According to LDA, the (1 0 0) face of CaRhSi (P4/nmm) (d_slab = 14.3 Å) has a work function of 3.68 eV.
According to HSE06, a (101) slab of TaCu5 (~10 Å thick ({301} of the parent tetragonal lattice), outermost Cu replaced by Rh) has a work function of 4.61 eV.